| Formula | Functional | Remark | Breaking Mo-O bond distance at the TS [angstrom] | Bader charge on the adsorbate in the transition state (net) [e] | ZPE correction to Ea,fwd [eV] |
|---|---|---|---|---|---|
| MoOF2(a) → MoF2(a) + O(a) on the Mo(110) facet | rev-vdW-DF2 | the saddle has no imaginary mode on a rigid slab; the barrier may be too low, as DFT didn't follow the whole path | 2.72 | -1.42 | -0.01 |